With PBEsol, we obtain for LiLu2NbO6 (No. 14) (+1.6% biaxial strain in the (010) plane) a strain energy of 2.889 meV/atom and an average in-plane stress (tensile positive) of 2.485 GPa.
Calculations on RhNi7 (Fm-3m) (-2.4% biaxial strain in the (001) plane, other dimensions held) with PBEsol yield a strain energy of 21.97 meV/atom and an average in-plane stress (tensile positive) of -13.73 GPa.
Calculations on LiVSe2 (R3m) (+0.75% biaxial strain in the (0001) plane) with PET-OMAD-S (machine-learned potential) yield a strain energy of 0.800 meV/atom and an average in-plane stress (tensile positive) of 1.042 GPa.
Calculations on Cs2SiH6 (Fm-3m) (+2% uniaxial strain along [001]) with r²SCAN yield a strain energy of 0.371 meV/atom and an applied uniaxial stress (σ > 0 for tension) of 0.422 GPa.
With PET-OMat-S (machine-learned potential), we obtain for calcite-type indium borate (+2% uniaxial strain along [1-100]) a strain energy of 2.849 meV/atom and an applied uniaxial stress (σ > 0 for tension) of 4.130 GPa.
Calculations on Cd6S2SeTe3 (P3m1) (-1% uniaxial strain along [0001]) with Stillinger-Weber (force field) yield a strain energy of 0.712 meV/atom and an applied uniaxial stress (σ > 0 for tension) of -0.767 GPa.
Calculations on Ti4Al3 (P6/mmm) (+2% uniaxial strain along [11-20]) with SevenNet-0 (machine-learned potential) yield a strain energy of 1.765 meV/atom and an applied uniaxial stress (σ > 0 for tension) of 1.684 GPa.
Calculations on Y6ScInN8 (C2/m) (-1% biaxial strain in the (001) plane) with r²SCAN yield a strain energy of 3.618 meV/atom and an average in-plane stress (tensile positive) of -3.971 GPa.
With SevenNet-0 (machine-learned potential), we obtain for MnRh2In (No. 123) (+1% biaxial strain in the (001) plane) a strain energy of 0.973 meV/atom and an average in-plane stress (tensile positive) of 1.086 GPa.
With r2SCAN+rVV10, we obtain for MoSeTe (No. 8) (-1.5% biaxial strain in the (100) plane) a strain energy of 6.459 meV/atom and an average in-plane stress (tensile positive) of -2.896 GPa.
With PET-OMat-S (machine-learned potential), we obtain for LaMnSbO6 (No. 149) (+1% biaxial strain in the (0001) plane) a strain energy of 2.196 meV/atom and an average in-plane stress (tensile positive) of 2.559 GPa.
With PBEsol, we obtain for ZnTe (P63mc) (+2% biaxial strain in the (0001) plane, other dimensions held) a strain energy of 7.193 meV/atom and an average in-plane stress (tensile positive) of 2.250 GPa.